DFT results

formula & space group & functional & remark & energy of mixing from Be2Zn3Se2Te3 and Be2Zn3S2Te3 in the Cm structure [meV/atom] \\
\hline
Be4Zn6Se3STe6 & Pm & revPBE & doubtful: it includes the strain energy of another functional's geometry & 5.255 \\